Calculated properties

At the r2SCAN+rVV10 level, a free-standing (001) film of 6 cation layers cut from polar orthorhombic (Pca21) Hf0.5Zr0.5O2 (polar axis c, Hf and Zr in alternate planes, with 2 NH3 taken up on each face per 26 Å² cell, faces named by its polarization as cut) (remark: not checked against measurements; the film left that phase as it relaxed, and what it became depends on the search) shows an excess stress per face perpendicular to the cell's 5.04 Å edge (positive if tensile) of -3.46 N/m and a magnitude of the shear excess stress per face along the cell's 5.04 Å edge of 0.02 N/m.